Computed values

- Ni3Cu3Zn2B (space group P-62m): r2SCAN Vzz at the Ni nucleus -2.45 ×10²¹ V/m², EFG asymmetry (Ni) 0.42, Ni quadrupolar coupling magnitude 9.61 MHz, frequency of the uppermost Ni NQR line 4.95 MHz, Vzz at the Cu nucleus 1.70 ×10²¹ V/m², EFG asymmetry (Cu) 0.02